the F-decorated V_O near the interface between the (001) face of monoclinic HfO2 and amorphous SiO2 (distance to interface 2 = 0.5 Å, in m-HfO2) was studied in TASK (remark: one site in one model; shallow levels aren't counted; includes a wider rearrangement of the stack), where its favoured charge state with the Fermi level at the valence band edge of monoclinic HfO2 equals 1 e and its lowest-energy charge state with EF at the CBM of monoclinic HfO2 equals -2 e.